Calculated properties

(001) Sc5O4N2 surface (Cmcm, no. 63)
functional: DFT-r2SCAN
work function Φ: 2.6 eV

HfVSi2 (Pbam), (100) surface
functional: DFT-r2SCAN
work function Φ: 3.9 eV

(10-11) hexagonal NiTe surface
functional: DFT-r2SCAN
work function Φ: 4.7 eV

(30-31) LaNi2Ir3 surface (P6/mmm, no. 191), spin-unpolarized
functional: DFT-r2SCAN
work function Φ: 4.2 eV

LiLaPd6B (F-43m), (110) surface
functional: DFT-PBEsol
work function Φ: 3.9 eV

(210) Ca3Lu2Ge5 surface (Pnma, no. 62)
functional: DFT-r2SCAN
work function Φ: 3.5 eV

(110) Sr4ThO4N surface (I4/mmm, no. 139)
functional: r2SCAN+rVV10
work function Φ: 2.9 eV

(0001) La2RuIr5 surface (P-3m1, no. 164)
functional: r2SCAN+rVV10
work function Φ: 2.7 eV